Calculated properties

Crystal  Symmetry  Case  Functional  Remark  Formation energy [eV/atom]
Bi2Se2ICl  P3m1  2 + 2 superlattice  PET-OMat-S+D3(BJ) (machine-learned potential)  -  -0.7
BaLi2O2  I4_1/amd  -  MACE-MPA-0 (machine-learned potential)  -  -2.0
CsNiS2  R-3m  -  WC  doubtful: it includes the strain energy of another functional's geometry  -0.6
D03 TaW3  -  -  PBEsol  -  -0.1
MgCdSc4O2  R-3m  superlattice period 2 + 2  r2SCAN  -  -1.6
Y3PtZn2  P4/mmm  -  PET-OMat-S (machine-learned potential)  -  -0.7
Sc4AuCu2Cd  R-3m  -  r2SCAN+D3(BJ)  -  -0.4
MnFeCo  Cmme  superlattice period 2 + 2  PBEsol  -  0.1
BaCu2O2  I4_1/amd  -  MACE-MPA-0 (machine-learned potential)  -  -1.4
BaInSnH  P3m1  -  RPA@r2SCAN  -  -0.5
HfZrW2Si2  Fmm2  -  r2SCAN+SOC  doubtful: it includes the strain energy of another functional's geometry  -0.4
V4MoWMnFe  Pmm2  superlattice period 1 + 1  r2SCAN  doubtful: the cells may be in different spin or electronic states, so their differences needn't come from the stated change  0.0
Ca2Co2SnSi  P2_1/m  superlattice period 2 + 2  LDA  doubtful: it includes the strain energy of another functional's geometry  -0.5
TaTiSi  P4/mbm  superlattice period 1 + 1  PBEsol  -  -0.7
Ta2Nb2FePt  Cmmm  2 + 2 superlattice  r2SCAN  -  -0.2
MnCo  Cmcm  -  vdW-DF2  doubtful: it includes the strain energy of another functional's geometry  0.1
Cu2As2SeS  Pmc21  1 + 1 superlattice  HSE06  doubtful: it includes the strain energy of another functional's geometry  -0.2
BaSrFeRuO6  F-43m  1 + 1 superlattice  LDA  not the ground state; doubtful: it includes the strain energy of another functional's geometry  -2.4
BaSrCaSnO  Pmmm  superlattice period 3 + 3  r2SCAN  -  -1.7
NaLiCa2Cl6  R3  1 + 1 superlattice  r2SCAN  -  -2.5
BSi2As  I-42d  -  MS2  doubtful: it includes the strain energy of another functional's geometry  -0.1
AlInSe2  P4/mmm  superlattice period 1 + 1  r2SCAN  -  -0.4
La2Ni2Au  Cmmm  -  PET-OMat-S (machine-learned potential)  -  -0.6
Nb2Pd3Pt3  Pmmn  superlattice period 2 + 2  r2SCAN  -  -0.6
La2Rh2B2CN  P4mm  superlattice period 1 + 1  vdW-DF-cx  -  -0.9
Ni2TeSe6  P-31m  -  r2SCAN  doubtful: it includes the strain energy of another functional's geometry  -0.1
Ti6HfAl  P-3m1  superlattice period 2 + 2  vdW-DF3-opt1  doubtful: it includes the strain energy of another functional's geometry  -0.1
CsTmO2  R-3m  -  SevenNet-0 (machine-learned potential)  -  -2.7
Hf2ZrScNb4  Cmm2  superlattice period 1 + 1  vdW-DF2  -  0.1
TaCoMo  P-4m2  superlattice period 2 + 2  PBEsol  -  0.0
Cr2CN  C2/m  superlattice period 2 + 2  r2SCAN  -  -0.2
LaYIr2As2  Imm2  superlattice period 1 + 1  MS0  -  -1.0